Simulation summary

Calculations on the yttrium nitride Y₃N₂ [#166] with r2SCAN+rVV10 (remark: the magnetic order is undecided) yield a net magnetization of 0.03 μ_B/atom.

With r2SCAN+rVV10, we obtain for Fm-3m KCl(100) on Fm-3m LiI(100) an ideal work of separation of 0.328 J/m^2, a shortest film–substrate distance of 2.82 Å and an interfacial dipole shift of -1.93 eV.

Calculations on PdInSn [Fmmm] with r2SCAN meta-GGA yield a density of 9.15 g/cc, a decomposition energy ΔE_d (compound minus competing phases) of 70 meV per atom, a cohesive energy of 3.62 eV atom⁻¹ and a total DOS at the Fermi energy of 0.38 per eV per atom.

With HSE06 hybrid DFT, we obtain for ZnIn2SnP4 [I-42m] a calculated E_g^dir of 1.46 eV and a bandgap calculated with spin–orbit coupling (SOC) of 1.43 eV.

With r2SCAN+rVV10, we obtain for Fm-3m Al(100) on an I-42d MgGeAs₂(110) substrate (remark: this method failed a lab check: work of separation) an ideal work of separation of 1.11 J/m^2.

Calculations on the tantalum chromium germanide Ta₂Cr₃Ge [#166] with r2SCAN meta-GGA yield a formation enthalpy of -0.13 eV atom⁻¹.

Calculations on P4₂/nmc ZrO₂(101) with a P6₃/mmc Os(0001) overlayer with r2SCAN+rVV10 with HSE06 band edges (remark: this method failed a lab check: a barrier's change between two metals on one substrate) yield an E_c − E_F at the interface of 2.07 eV and an E_F − E_v at the interface of 3.62 eV.

With r2SCAN+rVV10 with HSE06 band edges, we obtain for Pnma SrGd₂O₄(001) on F-43m SiGe(110) (remark: 4f levels left out) a valence-band edge of SrGd₂O₄ above that of SiGe of -3.53 eV and a conduction-band edge of SrGd₂O₄ above that of SiGe of 0.546 eV.

Calculations on R32 Ni₃Se₂(11-20) on a P4/nmm LiOH(001) substrate with r2SCAN+rVV10 yield a shortest film–substrate distance of 2.02 Å and an interfacial dipole shift of 2.72 eV.

With r2SCAN meta-GGA, we obtain for V3Si on CdS(0001) an interface energy of 0.230 J/m^2.

With r2SCAN+rVV10, we obtain for I4₁/a SrMoO₄(001) on a Pnma MoO₃(100) substrate an ideal work of separation of 0.510 J/m^2, a shortest film–substrate distance of 2.76 Å and an interfacial dipole shift of 0.417 eV.

Calculations on 1L-SiH/1L-HfNCl with HSE06 with r2SCAN's spin-orbit shift yield a calculated E_g(HfNCl) of 3.37 eV and a calculated E_g(SiH) of 2.91 eV.